First-principles data

With r²SCAN, we obtain for an In atom (with a share of the trapped electrons; neighbours O at 2.11, 2.18 and 2.20 Å; nearest metal Zn at 2.90 Å; 1.57 Å from the defect) at an O vacancy (charge 0; the missing O was bonded to 2 In and 2 Zn; nearest metals In at 1.6 Å, Zn at 1.9 Å, In at 2.2 Å, Zn at 2.7 Å and In at 3.8 Å) in a-In-Zn-O (cation ratio In:Zn = 5:1) (remark: a learned potential made the glass; it may ionize in a larger cell) a number of s electrons gained within the atom's sphere on introducing the defect of 0.16.
With r²SCAN, we obtain for a Zn atom (with a share of the trapped electrons; neighbours O at 1.91, 1.97 and 2.25 Å; nearest metal Zn at 2.49 Å; 4.9 Å from the defect) at interstitial H (charge -1; as a hydroxyl; nearest metals Zn at 2.5 Å, Zn at 2.5 Å, Zn at 2.8 Å, Zn at 2.9 Å and Ga at 3.0 Å) in a-Ga-Zn-O (cation ratio Ga:Zn = 1:5) (remark: a learned potential made the glass; metals trap two of the electrons, and in HSE06 such forms are almost never as stable as charge +1; includes a lasting rearrangement of the glass) a number of s electrons gained within the atom's sphere on introducing the defect of 0.06.
Calculations on an In atom (with a share of the trapped electrons; neighbours O at 2.08, 2.30, 2.33, 2.39 and 2.41 Å; nearest metal In at 2.92 Å; 2.48 Å from the defect) at interstitial H (charge -1; as a hydroxyl; nearest metals In at 2.5 Å, In at 2.5 Å, In at 2.5 Å, Ga at 2.9 Å and Ga at 3.1 Å) in a-In-Ga-O (cation ratio In:Ga = 1:2) with r²SCAN (remark: a learned potential made the glass; metals trap two of the electrons, and in HSE06 such forms are almost never as stable as charge +1; includes a lasting rearrangement of the glass) yield a number of s electrons gained within the atom's sphere on introducing the defect of 0.20.
Calculations on a Ga atom (with a share of the trapped electrons; neighbours O at 1.83, 1.86 and 1.86 Å; nearest metal In at 2.76 Å; 1.73 Å from the defect) at an O vacancy (charge 0; the missing O was bonded to 2 In and 1 Ga; nearest metals In at 1.6 Å, Ga at 1.7 Å, In at 2.2 Å, In at 3.1 Å and Zn at 3.5 Å) in amorphous In-Ga-Zn-O (In:Ga:Zn = 3:1:1) with r²SCAN (remark: a learned potential made the glass) yield a number of s electrons gained within the atom's sphere on introducing the defect of 0.06.